gamma-NaAlO2
functional: r2SCAN meta-GGA
1D u_rms(Na) at 298 K: 0.127 Å
1D u_rms(Al) at 298 K: 0.073 Å
1D u_rms(O) at 298 K: 0.097 Å

orthorhombic ScAlTe3 in No. 40
functional: r2SCAN+rVV10
enthalpy of formation: -0.97 eV/atom

orthorhombic ZnAlF5·2H2O in No. 74
functional: r2SCAN meta-GGA
optical dielectric constant: 2.10
ionic dielectric constant: 5.05
refr. index: 1.45
birefringence: 0.040
normal-incidence reflectance below the band gap: 0.034
electronic polarizability volume: 7.71 Å³ per formula unit

tetragonal Ba3Ta5O15 in No. 127
functional: r2SCAN meta-GGA
enthalpy of formation: -3.27 eV/atom

hexagonal ScOsGe in No. 189
functional: PBEsol with spin–orbit coupling
resistivity at 300 K with current parallel to a: 530 μΩ-cm
c-axis resistivity at 300 K: 37 μΩ-cm

rhombohedral In7Te10 in No. 155
functional: HSE06 hybrid DFT
intrinsic Seebeck coefficient along the a axis at 900 K: -396 μV/K
c-axis Seebeck coefficient α_c (undoped, T = 900 K): -640 μV/K

WMoTeSeS2 in P3m1, at 600 K
functional: r2SCAN+rVV10
remark: metallic, and in good metals electrons carry most of the heat; the lattice part leaves out scattering by electrons, so may be too high
lattice thermal conductivity along the a axis: 30 W/m-K
κ_lat (b axis): 30 W/m-K
κ_L along c: 0.38 W/m-K

C16H12N2O2 in P-1
functional: r2SCAN+rVV10
1D u_rms(C) at 0 K: 0.067 Å
1D u_rms(H) at 0 K: 0.138 Å
1D u_rms(O) at 0 K: 0.077 Å
1D u_rms(N) at 0 K: 0.061 Å